Relaxed structures from a DFT study of these cases:
- N on Si's site with added H near the interface of pseudomorphic Si0.75Ge0.25 on Si(001)
- N on Si's site near the interface of pseudomorphic Si0.75Ge0.25 on Si(001)

They can include metastable forms and reference structures, such as a clean host or a free molecule. Learned potentials proposed many of the starting structures, and made any amorphous part.

A periodic cell (Ge30HNSi209), relaxed in HSE06:
241
Lattice="12.174 0 0 0 12.174 0 0 0 32.9198" pbc="T T T"
Si 7.912 0.607 0.684
Si 11.562 1.864 0.693
Si 3.034 3.04 0.711
Si 6.677 4.297 0.688
Ge 10.342 5.484 0.716
Si 1.827 6.691 0.711
Si 5.465 7.935 0.708
Ge 9.118 9.143 0.715
Ge 0.628 10.314 0.691
Si 4.266 11.573 0.714
Ge 0.009 0.035 2.089
Si 3.655 1.226 2.08
Ge 7.309 2.455 2.082
Si 10.97 3.646 2.109
Si 2.403 4.859 2.065
Si 6.103 6.121 2.057
Si 9.749 7.321 2.125
Si 1.227 8.487 2.114
Si 4.847 9.75 2.09
Si 8.465 10.991 2.088
Ge 4.242 5.518 3.445
Si 7.905 6.73 3.442
Si 1.858 0.631 3.471
Si 5.463 1.817 3.461
Si 9.161 3.049 3.478
Si 0.599 4.296 3.471
Si 11.576 7.912 3.486
Si 3.03 9.157 3.475
Si 6.658 10.375 3.461
Ge 10.297 11.588 3.501
Si 6.08 0.028 4.84
Si 7.281 8.541 4.79
Si 10.963 9.73 4.837
Si 2.454 11.001 4.834
Si 9.715 1.27 4.899
Ge 1.202 2.454 4.881
Ge 4.863 3.647 4.884
Ge 8.529 4.899 4.859
Si 0.002 6.102 4.872
Si 3.603 7.343 4.852
Si 7.877 0.68 6.222
Si 1.816 6.722 6.246
Ge 5.47 7.915 6.218
Ge 9.114 9.112 6.206
Ge 0.6 10.408 6.239
Si 4.251 11.653 6.203
Si 11.523 1.851 6.287
Si 3.021 3.079 6.295
Si 6.7 4.281 6.271
Si 10.376 5.487 6.264
Si 3.646 1.257 7.633
Si 7.293 2.471 7.631
Si 2.418 4.908 7.636
Si 6.072 6.08 7.636
Si 9.697 7.276 7.616
Si 1.201 8.55 7.603
Ge 4.874 9.831 7.605
Ge 8.533 11.023 7.613
Si 12.15 0.063 7.679
Si 10.947 3.674 7.658
Si 1.824 0.67 9.008
Si 5.464 1.896 8.994
Si 9.109 3.06 9.017
Si 0.604 4.297 9.016
Si 4.25 5.481 8.998
Si 7.892 6.674 8.991
Ge 11.52 7.967 8.99
Ge 3 9.222 9.024
Si 6.706 10.418 9
Si 10.338 11.624 9.065
Ge 6.108 0.079 10.401
Si 9.68 1.26 10.428
Si 1.246 2.484 10.382
Si 4.852 3.683 10.399
Si 8.469 4.864 10.381
Si 12.154 6.126 10.357
Ge 3.644 7.323 10.395
Ge 7.322 8.567 10.352
Si 10.934 9.8 10.428
Si 2.387 11.066 10.433
Si 1.752 6.754 11.732
Si 5.495 7.973 11.745
Ge 11.576 1.824 11.762
Si 3.033 3.11 11.787
Si 6.661 4.297 11.784
Ge 10.311 5.533 11.752
Si 9.122 9.19 11.8
Si 0.593 10.387 11.779
Ge 4.238 11.7 11.847
Si 7.883 0.694 11.876
Si 2.369 4.963 13.065
Si 6.087 6.174 13.084
Si 1.212 8.564 13.122
Ge 10.966 3.682 13.199
Si 9.668 7.35 13.163
Ge 4.869 9.768 13.191
Si 8.517 11.002 13.179
Si 0 12.164 13.179
Si 3.626 1.377 13.283
Si 7.243 2.536 13.26
Si 4.177 5.697 14.324
Si 1.817 0.601 14.536
Si 0.675 4.279 14.528
Si 7.865 6.688 14.536
Ge 11.539 7.947 14.516
Si 2.994 9.162 14.54
Si 10.356 11.562 14.535
Si 9.107 3.081 14.559
Si 6.73 10.359 14.568
Ge 5.446 1.94 14.859
H 4.546 4.513 15.119
Ge 9.785 1.236 15.933
Ge 1.423 2.483 15.933
Si 8.334 4.81 15.918
Ge 12.128 6.05 15.934
Si 3.607 7.349 15.872
Si 7.295 8.507 15.915
Si 10.944 9.767 15.933
Si 2.438 10.971 15.912
Si 6.125 12.118 15.998
N 5.078 3.097 16.443
Si 3.469 2.968 17.229
Si 6.447 3.972 17.21
Si 5.459 7.852 17.248
Si 7.952 0.554 17.343
Si 11.68 1.845 17.306
Si 10.223 5.402 17.281
Si 1.852 6.654 17.282
Si 9.13 9.091 17.28
Si 0.622 10.333 17.277
Si 4.276 11.492 17.307
Si 6.029 5.947 18.541
Si 10.971 3.628 18.647
Si 2.573 4.792 18.555
Si 9.728 7.255 18.633
Si 1.231 8.486 18.633
Si 4.875 9.658 18.65
Si 3.703 1.141 18.68
Si 7.331 2.37 18.685
Si 8.542 10.893 18.671
Si 0.028 12.153 18.65
Si 0.689 4.216 19.925
Si 7.877 6.601 19.929
Si 1.848 0.574 20.015
Si 5.513 1.755 20.047
Si 9.162 2.999 20.018
Si 4.276 5.452 20.02
Si 11.574 7.865 19.982
Si 3.045 9.089 20.013
Si 6.699 10.29 20.009
Si 10.374 11.525 20.007
Si 1.235 2.411 21.349
Si 8.531 4.831 21.349
Si 0.052 6.035 21.317
Si 7.297 8.437 21.329
Si 9.755 1.17 21.373
Si 4.888 3.61 21.366
Si 3.66 7.271 21.376
Si 10.975 9.69 21.355
Si 2.451 10.919 21.371
Si 6.109 12.107 21.395
Si 7.934 0.561 22.737
Si 11.584 1.798 22.717
Si 3.055 3.015 22.721
Si 6.712 4.224 22.723
Si 10.38 5.441 22.684
Si 1.835 6.662 22.724
Si 5.488 7.876 22.727
Si 9.132 9.072 22.692
Si 0.619 10.31 22.724
Si 4.27 11.524 22.74
Si 3.659 1.189 24.084
Si 7.317 2.398 24.084
Si 10.966 3.625 24.072
Si 2.444 4.839 24.085
Si 6.1 6.051 24.084
Si 9.764 7.263 24.061
Si 1.227 8.489 24.086
Si 4.882 9.701 24.093
Si 8.536 10.9 24.077
Si 0.013 12.144 24.079
Si 1.833 0.585 25.445
Si 5.486 1.8 25.443
Si 9.141 3.018 25.44
Si 0.613 4.238 25.441
Si 4.27 5.452 25.444
Si 7.934 6.665 25.432
Si 11.572 7.888 25.442
Si 3.052 9.102 25.447
Si 6.708 10.318 25.446
Si 10.358 11.534 25.438
Si 9.746 1.192 26.801
Si 1.222 2.415 26.804
Si 4.876 3.628 26.804
Si 8.529 4.843 26.803
Si 0.005 6.065 26.805
Si 3.66 7.279 26.804
Si 7.321 8.492 26.799
Si 10.967 9.716 26.805
Si 2.444 10.935 26.803
Si 6.094 12.15 26.803
Si 7.915 0.595 28.163
Si 11.569 1.812 28.166
Si 3.048 3.03 28.164
Si 6.698 4.244 28.165
Si 10.35 5.459 28.165
Si 1.831 6.682 28.164
Si 5.489 7.892 28.157
Si 9.137 9.118 28.166
Si 0.618 10.333 28.164
Si 4.265 11.551 28.166
Si 3.656 1.208 29.529
Si 7.303 2.42 29.529
Si 10.959 3.64 29.533
Si 2.44 4.86 29.525
Si 6.084 6.071 29.525
Si 9.738 7.289 29.523
Si 1.227 8.512 29.526
Si 4.88 9.721 29.517
Si 8.525 10.948 29.528
Si 0.009 12.163 29.524
Si 1.829 0.605 30.89
Si 5.475 1.824 30.898
Si 9.125 3.036 30.89
Si 0.616 4.26 30.889
Si 4.257 5.476 30.896
Si 7.904 6.693 30.881
Si 11.566 7.904 30.875
Si 3.058 9.12 30.885
Si 6.693 10.346 30.885
Si 10.354 11.57 30.883
Si 8.495 4.866 32.236
Si 0.021 6.097 32.244
Si 7.274 8.514 32.241
Si 10.954 9.734 32.218
Si 2.475 10.958 32.236
Si 9.744 1.218 32.258
Si 1.22 2.436 32.253
Si 4.856 3.653 32.262
Si 3.65 7.302 32.267
Si 6.086 12.17 32.256

A periodic cell (Ge30HNSi209, charge -1, net moment 1 μB), relaxed in HSE06:
241
Lattice="12.174 0 0 0 12.174 0 0 0 32.9198" pbc="T T T"
Si 7.914 0.599 0.684
Si 11.563 1.853 0.687
Si 3.038 3.03 0.707
Si 6.679 4.287 0.686
Ge 10.344 5.473 0.711
Si 1.831 6.681 0.705
Si 5.47 7.925 0.702
Ge 9.12 9.134 0.711
Ge 0.63 10.306 0.687
Si 4.27 11.565 0.712
Ge 0.013 0.025 2.084
Si 3.661 1.214 2.077
Ge 7.31 2.443 2.081
Si 10.969 3.63 2.1
Si 2.406 4.847 2.057
Si 6.106 6.108 2.051
Si 9.752 7.308 2.116
Si 1.233 8.475 2.104
Si 4.857 9.737 2.082
Si 8.469 10.979 2.084
Ge 4.249 5.492 3.436
Si 7.911 6.708 3.432
Si 1.867 0.607 3.463
Si 5.469 1.794 3.461
Si 9.165 3.029 3.474
Si 0.603 4.269 3.454
Si 11.583 7.889 3.47
Si 3.043 9.13 3.46
Si 6.668 10.352 3.457
Ge 10.305 11.567 3.493
Si 6.09 0.001 4.838
Si 0.003 6.07 4.848
Si 3.61 7.314 4.838
Si 7.293 8.514 4.781
Si 10.976 9.704 4.819
Si 2.473 10.969 4.815
Si 9.721 1.244 4.89
Ge 1.21 2.43 4.868
Ge 4.869 3.621 4.88
Ge 8.533 4.878 4.853
Si 7.89 0.642 6.219
Si 10.386 5.462 6.249
Si 1.819 6.669 6.216
Ge 5.481 7.877 6.201
Ge 9.135 9.076 6.192
Ge 0.626 10.359 6.21
Si 4.261 11.613 6.197
Si 11.534 1.819 6.269
Si 3.029 3.042 6.288
Si 6.71 4.248 6.266
Si 0.009 0.016 7.633
Si 3.656 1.218 7.623
Si 7.306 2.434 7.623
Si 10.959 3.646 7.634
Si 2.428 4.872 7.624
Si 6.082 6.047 7.627
Si 9.719 7.247 7.612
Si 1.201 8.482 7.569
Ge 4.882 9.78 7.593
Ge 8.55 10.975 7.604
Si 1.829 0.622 8.99
Si 5.478 1.846 8.981
Si 9.133 3.022 8.995
Si 0.61 4.261 8.999
Si 4.263 5.436 8.987
Si 7.91 6.643 8.974
Ge 11.546 7.918 9
Ge 2.997 9.125 8.98
Si 6.719 10.354 8.984
Si 10.395 11.56 9.016
Si 9.753 1.195 10.35
Ge 6.121 0.011 10.37
Si 1.248 2.449 10.359
Si 4.867 3.637 10.381
Si 8.492 4.836 10.352
Si 0.014 6.076 10.375
Ge 3.659 7.264 10.403
Ge 7.321 8.508 10.366
Si 10.955 9.758 10.431
Si 2.367 10.96 10.354
Si 6.701 4.232 11.742
Ge 10.323 5.496 11.748
Ge 4.211 11.543 11.731
Si 7.978 0.606 11.755
Ge 11.586 1.797 11.758
Si 3.043 3.034 11.75
Si 1.797 6.674 11.774
Si 5.506 7.871 11.781
Si 9.133 9.148 11.795
Si 0.615 10.345 11.787
Si 3.657 1.21 13.106
Si 7.322 2.4 13.082
Si 2.436 4.865 13.113
Si 6.089 6.05 13.123
Si 1.242 8.514 13.134
Ge 10.947 3.652 13.215
Si 9.677 7.315 13.16
Ge 4.885 9.702 13.184
Si 8.533 10.97 13.159
Si 0.038 12.151 13.188
Si 4.244 5.498 14.428
Si 1.885 0.606 14.517
Ge 5.456 1.933 14.454
Si 9.042 3.063 14.539
Si 0.671 4.258 14.531
Si 7.865 6.671 14.537
Ge 11.543 7.939 14.516
Si 10.364 11.566 14.521
Si 3.026 9.092 14.564
Si 6.729 10.374 14.562
Si 6.089 0.058 15.848
Ge 9.777 1.251 15.919
H 4.964 3.399 15.889
Si 8.282 4.81 15.939
Ge 12.122 6.044 15.94
Si 3.644 7.246 15.891
Si 7.293 8.514 15.896
Si 10.944 9.776 15.926
Si 2.454 10.958 15.897
Ge 1.462 2.502 15.953
N 4.833 3.808 16.836
Si 4.289 11.591 17.249
Si 7.888 0.618 17.28
Si 11.679 1.877 17.29
Si 10.193 5.422 17.278
Si 1.828 6.69 17.303
Si 5.459 7.911 17.264
Si 9.114 9.129 17.27
Si 0.619 10.372 17.267
Si 6.436 4.232 17.434
Si 3.312 3.183 17.46
Si 0.015 0.018 18.642
Si 10.945 3.656 18.65
Si 9.72 7.299 18.633
Si 1.221 8.539 18.632
Si 4.866 9.755 18.618
Si 8.505 10.962 18.632
Si 3.684 1.209 18.676
Si 7.295 2.426 18.678
Si 2.429 4.922 18.732
Si 6.063 6.145 18.712
Si 1.833 0.619 20.011
Si 9.131 3.036 20.016
Si 0.582 4.28 20.028
Si 7.916 6.718 20.032
Si 11.561 7.914 19.984
Si 3.045 9.151 19.998
Si 6.688 10.348 20.002
Si 10.344 11.574 19.985
Si 5.493 1.802 20.055
Si 4.251 5.533 20.08
Si 10.952 9.745 21.348
Si 9.738 1.211 21.372
Si 1.211 2.444 21.369
Si 4.869 3.66 21.381
Si 8.522 4.872 21.369
Si 12.163 6.109 21.379
Si 3.64 7.354 21.411
Si 7.301 8.54 21.384
Si 2.435 10.967 21.372
Si 6.094 12.155 21.399
Si 7.921 0.602 22.743
Si 11.563 1.827 22.73
Si 3.037 3.054 22.731
Si 6.697 4.266 22.735
Si 10.341 5.489 22.735
Si 1.812 6.718 22.745
Si 9.135 9.145 22.73
Si 0.602 10.352 22.72
Si 4.257 11.565 22.743
Si 5.48 7.936 22.752
Si 12.172 0.002 24.089
Si 3.647 1.225 24.09
Si 7.306 2.436 24.091
Si 10.955 3.657 24.088
Si 2.429 4.881 24.09
Si 6.086 6.094 24.093
Si 9.734 7.314 24.092
Si 1.203 8.538 24.101
Si 4.868 9.751 24.112
Si 8.53 10.96 24.106
Si 1.823 0.614 25.45
Si 5.477 1.83 25.447
Si 4.258 5.484 25.448
Si 9.131 3.046 25.451
Si 0.605 4.267 25.45
Si 7.911 6.702 25.453
Si 11.556 7.921 25.458
Si 3.036 9.138 25.457
Si 6.698 10.356 25.462
Si 10.353 11.571 25.461
Si 6.085 0.008 26.814
Si 9.74 1.224 26.817
Si 1.215 2.441 26.81
Si 4.868 3.656 26.806
Si 8.518 4.871 26.81
Si 12.169 6.091 26.813
Si 3.647 7.308 26.808
Si 7.304 8.525 26.815
Si 10.954 9.745 26.821
Si 2.433 10.965 26.813
Si 7.91 0.614 28.172
Si 11.567 1.834 28.175
Si 3.045 3.048 28.167
Si 6.691 4.261 28.169
Si 10.343 5.477 28.171
Si 1.824 6.7 28.169
Si 5.475 7.913 28.165
Si 9.127 9.136 28.176
Si 0.611 10.352 28.173
Si 4.258 11.571 28.173
Si 0.004 0.005 29.53
Si 3.651 1.224 29.533
Si 7.298 2.436 29.533
Si 10.955 3.657 29.539
Si 2.436 4.874 29.526
Si 6.077 6.086 29.526
Si 9.733 7.302 29.526
Si 1.221 8.526 29.53
Si 4.871 9.738 29.522
Si 8.518 10.964 29.534
Si 1.828 0.611 30.892
Si 5.473 1.829 30.9
Si 9.123 3.041 30.891
Si 0.616 4.266 30.89
Si 4.255 5.48 30.896
Si 7.901 6.697 30.881
Si 11.564 7.908 30.876
Si 3.054 9.126 30.888
Si 6.689 10.351 30.887
Si 10.351 11.575 30.884
Si 8.493 4.867 32.235
Si 0.02 6.098 32.242
Si 7.274 8.515 32.238
Si 10.953 9.736 32.217
Si 2.475 10.961 32.237
Si 9.741 1.219 32.257
Si 1.22 2.438 32.252
Si 4.855 3.654 32.261
Si 3.65 7.304 32.264
Si 6.085 12.172 32.256

A periodic cell (Ge30HNSi209, charge -2), relaxed in HSE06:
241
Lattice="12.174 0 0 0 12.174 0 0 0 32.9198" pbc="T T T"
Si 7.919 0.588 0.689
Si 11.567 1.842 0.693
Si 3.041 3.018 0.71
Si 6.684 4.276 0.689
Ge 10.347 5.462 0.716
Si 1.834 6.672 0.707
Si 5.475 7.914 0.704
Ge 9.125 9.124 0.715
Ge 0.634 10.296 0.692
Si 4.276 11.552 0.717
Ge 0.02 0.012 2.095
Si 3.668 1.201 2.084
Ge 7.317 2.431 2.09
Si 10.975 3.616 2.111
Si 2.412 4.836 2.062
Si 6.115 6.096 2.058
Si 9.76 7.296 2.126
Si 1.24 8.463 2.112
Si 4.87 9.723 2.091
Si 8.479 10.967 2.095
Ge 4.26 5.473 3.444
Si 7.923 6.689 3.446
Si 1.878 0.588 3.476
Si 5.479 1.773 3.473
Si 9.174 3.008 3.492
Si 0.612 4.254 3.465
Si 11.594 7.873 3.485
Si 3.055 9.112 3.47
Si 6.684 10.329 3.475
Ge 10.316 11.549 3.512
Si 7.316 8.489 4.808
Si 10.992 9.685 4.844
Si 2.488 10.947 4.831
Si 9.731 1.223 4.917
Ge 1.224 2.413 4.881
Ge 4.882 3.602 4.892
Ge 8.549 4.859 4.873
Si 0.018 6.053 4.866
Si 3.625 7.295 4.85
Si 6.102 12.152 4.855
Si 7.899 0.607 6.249
Si 1.84 6.647 6.236
Ge 5.496 7.85 6.221
Ge 9.164 9.04 6.229
Ge 0.648 10.335 6.236
Si 4.278 11.583 6.22
Si 11.553 1.801 6.291
Si 3.045 3.02 6.304
Si 6.724 4.222 6.284
Si 10.407 5.436 6.275
Si 3.676 1.194 7.639
Si 7.319 2.409 7.646
Si 2.451 4.848 7.647
Si 1.228 8.456 7.599
Ge 4.896 9.746 7.623
Ge 8.556 10.932 7.642
Si 0.036 -0.001 7.654
Si 10.987 3.625 7.667
Si 6.097 6.019 7.65
Si 9.759 7.211 7.663
Si 1.859 0.606 9.02
Si 5.492 1.821 9.008
Si 9.152 2.996 9.014
Si 0.647 4.233 9.039
Si 4.283 5.402 9.02
Si 7.926 6.609 9.001
Ge 3.019 9.09 9.027
Si 6.724 10.297 9.035
Si 10.418 11.532 9.023
Ge 11.608 7.86 9.061
Si 9.776 1.164 10.358
Si 1.305 2.433 10.406
Si 4.883 3.606 10.423
Si 8.507 4.804 10.377
Ge 7.312 8.438 10.434
Si 10.979 9.729 10.433
Si 2.396 10.944 10.383
Ge 6.136 12.154 10.392
Si 0.106 6.024 10.471
Ge 3.673 7.216 10.452
Si 8 0.581 11.762
Ge 11.617 1.77 11.755
Si 3.083 3.027 11.843
Si 6.722 4.195 11.779
Ge 10.346 5.477 11.754
Si 9.157 9.127 11.795
Si 0.632 10.311 11.793
Ge 4.235 11.529 11.776
Si 1.908 6.568 11.929
Si 5.5 7.757 11.873
Si 7.326 2.352 13.102
Si 1.266 8.486 13.145
Si 3.727 1.201 13.175
Ge 10.965 3.626 13.196
Si 9.706 7.308 13.156
Ge 4.901 9.659 13.194
Si 8.547 10.942 13.157
Si 0.05 12.12 13.186
Si 6.062 5.916 13.259
Si 2.634 4.794 13.381
Si 1.891 0.589 14.508
Si 9.071 3.041 14.509
Si 0.664 4.246 14.521
Si 7.907 6.657 14.521
Ge 11.56 7.931 14.519
Si 10.368 11.554 14.521
Ge 5.491 2.001 14.58
Si 3.028 9.095 14.572
Si 6.742 10.342 14.559
Si 4.484 5.326 15.038
Si 6.096 0.031 15.823
Ge 9.741 1.233 15.911
Ge 1.355 2.461 15.923
Si 8.37 4.805 15.893
H 5.937 5.77 15.88
Ge 12.142 6.042 15.938
Si 7.291 8.49 15.895
Si 10.941 9.768 15.923
Si 2.45 10.957 15.904
Si 3.628 7.31 15.966
N 4.564 4.14 16.424
Si 6.242 4.472 17.028
Si 3.25 3.271 17.224
Si 4.288 11.628 17.229
Si 7.841 0.649 17.272
Si 11.616 1.87 17.288
Si 10.22 5.434 17.263
Si 1.802 6.734 17.327
Si 5.445 7.991 17.297
Si 9.099 9.144 17.262
Si 0.604 10.386 17.265
Si 3.695 1.328 18.548
Si 7.118 2.575 18.462
Si 12.168 0.033 18.633
Si 10.909 3.665 18.64
Si 6.029 6.158 18.646
Si 9.702 7.308 18.616
Si 1.188 8.57 18.648
Si 4.856 9.824 18.63
Si 8.487 10.993 18.614
Si 2.402 4.911 18.675
Si 1.849 0.688 19.927
Si 8.998 3.075 19.886
Si 5.475 1.853 19.982
Si 0.56 4.293 19.999
Si 4.228 5.535 20.024
Si 7.878 6.721 19.989
Si 11.527 7.938 19.983
Si 3.031 9.182 19.987
Si 6.681 10.387 20.001
Si 10.319 11.596 19.972
Si 9.668 1.269 21.291
Si 1.194 2.465 21.337
Si 4.846 3.678 21.344
Si 8.491 4.882 21.325
Si 10.923 9.771 21.34
Si 2.427 11.025 21.32
Si 6.07 0.037 21.356
Si 12.145 6.122 21.356
Si 3.624 7.358 21.369
Si 7.28 8.55 21.35
Si 7.895 0.635 22.709
Si 11.516 1.854 22.666
Si 3.02 3.072 22.703
Si 6.673 4.282 22.704
Si 10.315 5.495 22.699
Si 1.798 6.733 22.716
Si 5.46 7.945 22.72
Si 9.107 9.156 22.712
Si 0.592 10.391 22.68
Si 4.243 11.596 22.709
Si 12.137 0.033 24.046
Si 3.63 1.246 24.068
Si 7.288 2.459 24.07
Si 10.937 3.671 24.058
Si 2.415 4.897 24.067
Si 6.07 6.108 24.07
Si 9.716 7.322 24.065
Si 1.194 8.565 24.063
Si 4.85 9.77 24.075
Si 8.503 10.982 24.073
Si 1.797 0.631 25.417
Si 5.461 1.843 25.43
Si 9.117 3.058 25.43
Si 0.59 4.278 25.425
Si 4.245 5.495 25.43
Si 7.897 6.711 25.434
Si 11.546 7.935 25.425
Si 3.024 9.153 25.43
Si 6.679 10.369 25.436
Si 10.332 11.583 25.432
Si 6.071 0.018 26.797
Si 9.727 1.234 26.798
Si 1.202 2.453 26.792
Si 4.857 3.667 26.793
Si 8.509 4.881 26.795
Si 12.16 6.104 26.789
Si 3.637 7.321 26.788
Si 7.292 8.537 26.793
Si 10.941 9.755 26.794
Si 2.415 10.98 26.787
Si 7.9 0.618 28.158
Si 11.558 1.837 28.16
Si 3.035 3.052 28.155
Si 6.684 4.265 28.158
Si 10.338 5.484 28.155
Si 1.817 6.705 28.153
Si 5.467 7.919 28.15
Si 9.119 9.141 28.159
Si 0.599 10.356 28.154
Si 4.244 11.577 28.155
Si 12.172 0.007 29.519
Si 3.645 1.228 29.524
Si 7.293 2.438 29.525
Si 10.951 3.66 29.528
Si 2.43 4.878 29.517
Si 6.072 6.09 29.516
Si 9.728 7.307 29.515
Si 1.215 8.53 29.518
Si 4.863 9.743 29.51
Si 8.513 10.966 29.523
Si 1.825 0.607 30.888
Si 5.471 1.825 30.895
Si 9.122 3.038 30.886
Si 0.614 4.262 30.885
Si 4.253 5.478 30.89
Si 7.9 6.695 30.875
Si 11.561 7.906 30.87
Si 3.051 9.123 30.881
Si 6.686 10.349 30.88
Si 10.348 11.572 30.879
Si 8.494 4.863 32.234
Si 0.02 6.093 32.241
Si 7.275 8.512 32.236
Si 10.954 9.731 32.216
Si 2.476 10.956 32.237
Si 9.743 1.214 32.256
Si 1.22 2.433 32.251
Si 4.856 3.65 32.26
Si 3.651 7.3 32.262
Si 6.087 12.167 32.256
